| Compound | Case | Theory | Remark | Harmonic O–H stretch wavenumber [cm^-1] | d_O-H [angstrom] | QB(H) [e] |
|---|---|---|---|---|---|---|
| H interstitial in amorphous In-Hf-Zn-O (In:Hf:Zn = 3:1:2) | charge +1, as a hydroxyl whose O is bonded to In at 2.10 Å, In at 2.14 Å, with the next O 1.58 Å from H | DFT-r2SCAN | a learned potential made the glass; this method's wavenumbers just missed their lab check | 2745 | 1.014 | 0.62 |